compound  space group  system  functional  result
nickel palladium germanide (NiPdGe)  P4/nmm  lattice fixed to that of IrPdGe  PBEsol  density of states N(E) averaged over approximately EF ± 0.2 eV 0.230 states/eV per atom
NbC  P-6m2  on the lattice of NbN  SCAN  density of states N(E) averaged over approximately EF ± 0.2 eV 0.673 states/eV per atom; average electron speed at the Fermi level 4.343 10⁵ m/s
HfTiSiGe  Pm  -  r2SCAN  density of states N(E) averaged over approximately EF ± 0.2 eV 0.328 states/eV per atom
Y2AlSi2  Immm  +4.5% uniaxial strain along [010]  r2SCAN  density of states N(E) averaged over approximately EF ± 0.2 eV 0.458 states/eV per atom; total energy per atom referenced to zero strain 10.86 meV atom⁻¹; uniaxial stress (tension positive) 4.426 GPa
Co6TiSi2  P-6  at 9 GPa  PBE  density of states N(E) averaged over approximately EF ± 0.2 eV 1.025 states/eV per atom
tantalum tungsten selenide (TaWSe4)  -  two-dimensional (2D) nanosheet  LDA  density of states N(E) averaged over approximately EF ± 0.2 eV 0.550 states/eV per atom
TaReSe3Te  P3m1  at 1.5 GPa  PBE+D3(BJ)  density of states N(E) averaged over approximately EF ± 0.2 eV 0.837 states/eV per atom; spin polarisation near the Fermi level 3.97 %
Fe-Co compound Fe4Co  R-3m  -  BLYP  density of states N(E) averaged over approximately EF ± 0.2 eV 0.506 states/eV per atom; spin polarisation near the Fermi level -11.84 %; largest local spin magnetic moment μ_spin 2.570 μB
MgNiZn  Imma  at 12 GPa  PBE  density of states N(E) averaged over approximately EF ± 0.2 eV 0.409 states/eV per atom
MoAg  Cmmm  +1.6% biaxial strain in the (001) plane  PBEsol  density of states N(E) averaged over approximately EF ± 0.2 eV 0.685 states/eV per atom; average electron speed at the Fermi level 5.780 10⁵ m/s; total energy per atom referenced to zero strain 9.743 meV atom⁻¹; mean biaxial stress (tension positive) 5.935 GPa
ordered TaSe0.5S0.5  P-6m2  -  PBEsol+SOC  density of states N(E) averaged over approximately EF ± 0.2 eV 0.648 states/eV per atom; average electron speed at the Fermi level 5.028 10⁵ m/s
ordered W0.5Mo0.5Si2  Cmmm  -3% (100) biaxial strain  PBE  density of states N(E) averaged over approximately EF ± 0.2 eV 0.074 states/eV per atom
HfTiN2  P-6m2  -  rSCAN  density of states N(E) averaged over approximately EF ± 0.2 eV 0.270 states/eV per atom; average electron speed at the Fermi level 4.108 10⁵ m/s
ZrTaIrZn  P4mm  -  PW91+SOC  density of states N(E) averaged over approximately EF ± 0.2 eV 0.811 states/eV per atom; average electron speed at the Fermi level 3.269 10⁵ m/s
TaAsCl  R3m  +2.4% shear strain between [1-100] and [0001]  PBE+D3(BJ)  density of states N(E) averaged over approximately EF ± 0.2 eV 0.520 states/eV per atom; average electron speed at the Fermi level 3.735 10⁵ m/s; total energy per atom referenced to zero strain 0.478 meV atom⁻¹; stress in shear 0.341 GPa
Nb2MoReSeS7  -  two-dimensional (2D) nanosheet  r2SCAN  density of states N(E) averaged over approximately EF ± 0.2 eV 0.264 states/eV per atom
CaTl2Sn  P4/mmm  -  PBEsol  density of states N(E) averaged over approximately EF ± 0.2 eV 0.518 states/eV per atom
layered perovskite Sr2MoO4  I4/mmm  -  WC  density of states N(E) averaged over approximately EF ± 0.2 eV 0.356 states/eV per atom
ordered Nb0.5Ta0.5P  P-6m2  uniaxial strain ∥ [1-100]: -3%  r2SCAN  density of states N(E) averaged over approximately EF ± 0.2 eV 0.142 states/eV per atom; total energy per atom referenced to zero strain 10.71 meV atom⁻¹; uniaxial stress (tension positive) -7.178 GPa
platinum zinc arsenide (Pt3Zn3As2)  Pmm2  -  PBEsol  density of states N(E) averaged over approximately EF ± 0.2 eV 0.440 states/eV per atom
hafnium tungsten nitride (HfWN2)  P-3m1  -  PBEsol  density of states N(E) averaged over approximately EF ± 0.2 eV 0.212 states/eV per atom; average electron speed at the Fermi level 4.347 10⁵ m/s
SbTaS4  Cm  at 4.5 GPa  PBE+D3(BJ)  density of states N(E) averaged over approximately EF ± 0.2 eV 0.260 states/eV per atom
ordered LiCa2Zn0.5Cd0.5  R-3m  +3% (0001) biaxial strain  PBEsol  density of states N(E) averaged over approximately EF ± 0.2 eV 0.962 states/eV per atom; total energy per atom referenced to zero strain 7.070 meV atom⁻¹; mean biaxial stress (tension positive) 1.468 GPa
ordered Zr0.4Ti0.6N  I4/mmm  +0.75% (001) biaxial strain  PBEsol  density of states N(E) averaged over approximately EF ± 0.2 eV 0.421 states/eV per atom; total energy per atom referenced to zero strain 2.353 meV atom⁻¹; mean biaxial stress (tension positive) 4.736 GPa
Ga-Sn compound GaSn  P6_3/mmc  -  WC  density of states N(E) averaged over approximately EF ± 0.2 eV 0.420 states/eV per atom; average electron speed at the Fermi level 11.13 10⁵ m/s
AgInSn  Cm  +1% biaxial strain in the (010) plane  PBE  density of states N(E) averaged over approximately EF ± 0.2 eV 0.445 states/eV per atom; mean biaxial stress (tension positive) 0.521 GPa
Fe-Co-Pt compound Fe3Co2Pt  P-3m1  -  rSCAN  density of states N(E) averaged over approximately EF ± 0.2 eV 0.881 states/eV per atom; spin polarisation near the Fermi level -69.82 %; largest local spin magnetic moment μ_spin 3.124 μB
chromium platinum telluride (CrPtTe4)  P2/m  at 4 GPa  r2SCAN  density of states N(E) averaged over approximately EF ± 0.2 eV 0.312 states/eV per atom; spin polarisation near the Fermi level 3.65 %; largest local spin magnetic moment μ_spin 3.022 μB
ordered CoGe0.5Si0.5  Pmn2_1  -  PBEsol  density of states N(E) averaged over approximately EF ± 0.2 eV 0.582 states/eV per atom; spin polarisation near the Fermi level -22.56 %; largest local spin magnetic moment μ_spin 0.290 μB
Mn-Au-Al compound Mn2AuAl  Pmmm  -  WC  density of states N(E) averaged over approximately EF ± 0.2 eV 0.802 states/eV per atom; average electron speed at the Fermi level 3.115 10⁵ m/s; spin polarisation near the Fermi level -42.80 %; largest local spin magnetic moment μ_spin 2.805 μB
copper manganese gallium selenide (Cu2MnGaSe4)  I-4  -  PBEsol  density of states N(E) averaged over approximately EF ± 0.2 eV 0.315 states/eV per atom; spin polarisation near the Fermi level 99.90 %; largest local spin magnetic moment μ_spin 3.816 μB
tantalum niobium telluride (TaNb2Te6)  -  two-dimensional (2D) nanosheet  PBEsol  density of states N(E) averaged over approximately EF ± 0.2 eV 0.674 states/eV per atom